{"formula": "cubic yttria", "sg": "Ia-3", "case": "oxygen divacancy, in its lowest form at each charge", "xc": "r²SCAN", "remark": "a doubtful electronic state; not checked against measurements", "(1-/0) thermodynamic transition level above the valence band edge [eV]": 4.39, "pressure derivative of the (0/-1) level position above the valence-band maximum [meV/GPa]": 13, "pressure derivative of the (0/-1) level depth below the conduction-band minimum [meV/GPa]": 15}
{"formula": "product complex of the gas-phase ligand exchange Pt(MeCp)(CH3)3 + BH3 → PtH(MeCp)(CH3)2 + BH2CH3", "case": "singlet", "xc": "r2SCAN-D4//ωB97X-D3(BJ)", "remark": "not checked against measurements", "H_rel (298 K, separated reactants as zero) [kJ mol⁻¹]": -97.4}
{"formula": "a-InGaZnO (In:Ga:Zn = 5:1:6)", "case": "In atom (bonded to 6 O; 3.91 Å from the defect) at an O vacancy (charge +2; the missing O was bonded to 1 In and 3 Zn; nearest metals Zn at 2.0 Å, In at 2.3 Å, Zn at 2.4 Å, Zn at 2.5 Å and In at 3.6 Å)", "xc": "HSE06 on r2SCAN geometries", "remark": "such values missed their lab check, which had only other elements; a learned potential made the glass; the sign means little, as η is near 1", "¹¹⁵In C_Q [MHz]": -183}
{"formula": "a-InGaZnO4 at a low density of 4.75 g/cm³", "case": "O atom (neighbours Ga at 1.81 Å (which has 4 O), Ga at 1.89 Å (4 O), Zn at 2.04 Å (4 O)), defect-free, quenched sample 4, 1 eV broadening, energy scale calibrated to ZnO's measured peak", "xc": "r2SCAN with half a core hole", "remark": "such values missed their lab check; a learned potential made the glass", "O K-edge absorption onset at a cross section of 0.25 Mb [eV]": 532.35, "E_centroid (O K-edge XAS, 528–548 eV) [eV]": 538.96, "energy of the 1st of 2 peaks in the oxygen K-edge X-ray absorption spectrum [eV]": 534.7, "E_peak (O K-edge XAS, 2nd of 2 peaks) [eV]": 536.6}
{"formula": "Ru(0001), with a quarter layer of O in hcp hollows (2×2)", "case": "surface Ru atom (bonded to O and 9 Ru, and to 2 C and W of the adsorbate; 0.9 Å below the adsorbate-free surface's top heavy atom; one of 3 alike) beside intact adsorbed W(CO)6, coverage 0.99 per nm²", "xc": "r2SCAN+rVV10", "remark": "at best metastable, as a reacted form is lower", "bond length d(Ru-O) [Å]": 2.04, "d_min(Ru–Ru) [Å]": 2.69, "d_max(Ru–Ru) [Å]": 2.81, "length of the Ru-C bond to the adsorbed species [Å]": 2.28, "length of the Ru-W bond to the adsorbed species [Å]": 2.82}
{"formula": "4H-silicon carbide", "case": "N interstitial defect, net spin 1 μB at charge 0 and 0 μB at charge -1, in a metastable form at charge -1", "xc": "HSE", "remark": "such barriers missed their lab check, and real ones can be far lower", "classical thermal barrier for electron capture from the 1D configuration-coordinate model, starting charge state 0 [eV]": 0.00, "non-radiative electron-capture barrier by Marcus theory, starting from charge state 0 [eV]": 0.00, "non-radiative hole-capture barrier by Marcus theory, starting from charge state -1 [eV]": 0.64}
{"formula": "amorphous Al2O3 with 7.2 OH per nm²", "case": "surface Al atom (bonded to 4 O, and to C of the adsorbate; 1.5 Å below the adsorbate-free surface's top heavy atom) beside intact adsorbed CH2, coverage 0.90 per nm²", "xc": "r2SCAN+rVV10", "remark": "one small patch, and a learned potential made the glass; the surface is metastable, as it has a lower form; at best metastable, as a reacted form is lower; a bond of the surface opens", "minimum bond distance r_min(Al–O) [Å]": 1.78, "length of the longest aluminum–oxygen bond [Å]": 2.15, "length of the Al-C bond to the adsorbed species [Å]": 2.01}
{"formula": "SiH3* adlayer on C49-TiSi2(021) (Si termination, a < c < b)", "case": "1.36 nm² cell", "xc": "optB88-vdW//rev-vdW-DF2", "remark": "not checked against measurements", "mean reaction energy per adsorbate for forming the adlayer from SiH4(g) and H2(g), at 0.7 nm⁻² [eV]": -0.90, "mean reaction energy per adsorbate for forming the adlayer from SiH4(g) and H2(g), at 3.7 nm⁻² [eV]": -0.68, "mean reaction energy per adsorbate for forming the adlayer from SiH4(g) and H2(g), at 5.2 nm⁻² [eV]": -0.62, "mean reaction energy per adsorbate for forming the adlayer from SiH4(g) and H2(g), at 8.8 nm⁻² [eV]": -0.16, "mean reaction energy per adsorbate for forming the adlayer from SiH4(g) and H2(g), at 9.6 nm⁻² [eV]": -0.02}
{"formula": "scission of HCN* into CN* and H* on the (011) face of IrSi terminated by Si (axes b < a < c)", "xc": "RPBE//rev-vdW-DF2", "reaction barrier measured from the adsorbed reactant [eV]": 1.06, "transition-state energy relative to the gas-phase reactant [eV]": 0.39}
{"formula": "amorphous SiO2 with 4.1 OH per nm²", "case": "band of the umbrella of CH3 bonded to N (mixed with the antisymmetric deformation of CH3 bonded to N; 4 modes per cell) at the reacting site before the step O-H* + O-Hf(C5H5)(NMe2)2* → (O)2Hf(C5H5)(NMe2)* + HNMe2 (earlier: HfCp(NMe2)3 binds at O-H and loses NMe2 as HNMe2), 1.5 nm² cell", "xc": "r2SCAN+rVV10", "remark": "not checked against measurements; one small patch, and a learned potential made the glass", "infrared intensity per cell for polarization perpendicular to the surface [km/mol]": 1.5}
{"formula": "In–O bond cleavage in the indium silicate cluster model [In(OH)3–OSi(OH)3]⁻ by aqueous HCl", "case": "3 further explicit waters, etchant at 1 mol/L, its parts already together, a path on which the metal first binds the new group", "xc": "LC-ωPBE-D3(BJ)/SMD//B3LYP-D4", "remark": "this method missed its lab check; includes the metal's uptake of water; the metal may hold too few waters; forms with a further bridge, which can be much lower, were left out", "ΔG of the product complex vs. separated reactants (25 °C) [kJ mol⁻¹]": -54.7}
{"formula": "RuCl3* on mixed Ru/Si-terminated RuSi(110) (CsCl structure)", "xc": "detailed balance with unit sticking on rev-vdW-DF2", "remark": "this method missed its lab check on binding energies", "log10(k_d/s⁻¹) for desorption at 200 °C": -26.3, "log10(k_d/s⁻¹) for desorption at 300 °C": -18.4, "log10(k_d/s⁻¹) for desorption at 400 °C": -12.9}
{"formula": "rock-salt MgO with 4 Be for Mg in 16 formula units", "case": "one quasi-random cell, stress-free, space group P1", "xc": "r2SCAN+rVV10", "remark": "not checked against measurements", "O character of the VBM": 0.97, "O contribution to the conduction band minimum": 0.51, "Mg contribution to the conduction band minimum": 0.33, "Be contribution to the conduction band minimum": 0.16}
{"formula": "a free-standing (011) film of 8 cation layers cut from monoclinic (P21/c) HfO2", "case": "with 1 H2O taken up on each face per 37 Å² cell", "xc": "PBEsol on r2SCAN+rVV10 geometries", "remark": "the same calculation in r2SCAN+rVV10 missed its lab check", "γ_surf (mean of both faces, relative to the crystal and free H2O at 0 K) [J m⁻²]": 0.70, "mean H2O uptake energy per molecule, relative to the adsorbate-free film (negative if downhill) [eV]": -2.181}
{"formula": "1,3-dimethylimidazol-2-ylidene adsorbed on Si0.5Ge0.5(100)-(2×1), with one H on each dimer atom", "case": "coverage 0.82 per nm², intact", "xc": "ωB97M-V//r2SCAN+rVV10", "remark": "not checked against measurements; one random arrangement of the alloy; at best metastable, as a reacted form is lower in r2SCAN+rVV10; a bond of the surface opens", "E_ad (negative values indicate attraction to the surface) [eV]": -0.77}
{"formula": "GaN (wurtzite), Sr content 4.17% and Hf content 4.17% of cation sites", "case": "stress-free, one quasi-random Ga44Sr2Hf2N48 cell", "xc": "GGA-PBEsol", "remark": "not checked against measurements", "electromechanical coupling coefficient k_t² [%]": 2.4}